Calculated properties

When LiSc2SnO (P4/mmm) is calculated with r²SCAN, the number of 2p electrons per oxygen atom in filled states is 5.1 and the centre of gravity of the occupied O 2p states with respect to the Fermi energy is -6.38 eV.
We ran r²SCAN on MgCu6Zn6 (Immm) and found that its number of 3d electrons per copper atom in filled states is 9.8, its centre of gravity of the occupied Cu 3d states with respect to the Fermi energy is -3.29 eV, its number of 3d electrons per zinc atom in filled states is 10 and its centre of gravity of the occupied Zn 3d states with respect to the Fermi energy is -7.56 eV.